Computed values

In₃GaSe₂S₂ (No. 160) | PBEsol+D3(BJ) (remark: doubtful: it includes the strain energy of another functional's geometry) | formation energy per atom -0.53 eV per atom
LaYSe₃ (No. 156) | MACE-MPA-0 (machine-learned potential) | formation energy per atom -1.86 eV per atom
low-cristobalite AlPO₄ (No. 20) | DFT-PBE | formation energy per atom -2.67 eV per atom [expt.: AlPO4 (berlinite, P3121): formation enthalpy -1733.4 kJ/mol, or -2.9942 eV/atom (298.15 K)]
ZnIn₂P₂Br₂ (No. 160) | rVV10 | formation energy per atom -0.36 eV per atom
HgZnSe₂ (No. 166) | DFT-PBE | formation energy per atom -0.20 eV per atom
ZrMoCSi (No. 160) | PET-MAD-S 1.6 (machine-learned potential) | formation energy per atom -0.46 eV per atom
PtCuAl (No. 74) | PET-OMat-S (machine-learned potential) | formation energy per atom -0.37 eV per atom
GaAl₆SbAs₆ (No. 8) | DFT-r2SCAN | formation energy per atom -0.54 eV per atom